Computed values

Crystal & Space group & System & Functional & Remark & Result \\
\hline
CuRh₂Zr & Fm3̄m & in the unit cell of NbRh₂Cu & HISS+SOC & - & electronic density of states near the Fermi level (within about 0.2 eV) 0.418 states/eV per atom; average Fermi velocity 6.159 10⁵ m/s \\
Ti2Zn & P63/mmc & on the lattice of Ti2Al & HSE & doubtful: the cells may be in different spin or electronic states, so their differences needn't come from the stated change & electronic density of states near the Fermi level (within about 0.2 eV) 0.245 states/eV per atom \\
La2N & P-3m1 & - & r²SCAN+rVV10 & - & electronic density of states near the Fermi level (within about 0.2 eV) 0.817 states/eV per atom; average Fermi velocity 3.532 10⁵ m/s \\
VTe2 & P-3m1 & - & BEEF-vdW & without LO-TO splitting & highest phonon wavenumber at q = 0 (without LO–TO splitting) 259 cm-1 \\